{"formula": "TiHfSrBaO6", "sg": "P4/nmm, #129", "xc": "r2SCAN", "compression modulus [GPa]": 176}